First-principles data

We ran RPBE on In grain boundary diffusion along the Σ9 (221)[1-10] symmetric tilt boundary in fcc Cu (remark: the same calculation in r2SCAN missed its lab check; may depend on the cell's width) and found that its activation energy for diffusion along [11-4] (including any defect formation energy) is 1.11 eV, its activation energy difference relative to bulk diffusion, along the easiest direction is -0.71 eV and its lowest grain-boundary diffusion activation energy relative to bulk, including the segregation energy is -1.12 eV.